Simulation summary

Formula	Symmetry	Theory	Result
alpha-La2S3	-	r2SCAN	shear sound velocity 2.66 km/s
Na2Ti2As2O	I4/mmm, No. 139	r2SCAN	shear sound velocity 3.16 km/s; Debye temperature 389 K